Relaxed structures from a DFT study of the gas-phase abstraction Rh(MeCp)(chd) + Cl → Rh(cyclo[C(CH2)CHCHCHCH])(chd) + HCl; chd: 1,3-cyclohexadiene

They can include metastable forms and fragments. Learned potentials proposed many of the starting structures.

The reactants' complex (12 C, 1 Cl, 15 H and 1 Rh atoms, doublet), relaxed in ωB97X-D3(BJ):
29
pbc="F F F"
Rh 0.712 -0.866 0.207
C -0.549 -1.35 3.231
H -0.465 -1.05 4.289
H -1.612 -1.317 2.949
H -0.199 -2.388 3.138
C 0.264 -0.442 2.36
C -0.21 0.632 1.559
H -1.249 0.949 1.482
C 0.91 1.208 0.864
H 0.875 2.048 0.172
C 2.092 0.526 1.277
H 3.106 0.73 0.936
C 1.683 -0.536 2.137
H 2.334 -1.292 2.576
C 0.575 -0.625 -1.967
H 1.253 -1.428 -2.268
C 0.823 0.728 -2.508
H 1.775 0.909 -3.017
C -0.093 1.703 -2.412
H 0.113 2.691 -2.836
C -1.386 1.509 -1.662
H -2.187 2.111 -2.121
H -1.26 1.923 -0.645
C -1.824 0.039 -1.578
H -2.542 -0.101 -0.755
H -2.368 -0.228 -2.503
C -0.687 -0.951 -1.473
H -0.969 -2.007 -1.429
Cl 1.087 -3.123 -0.006
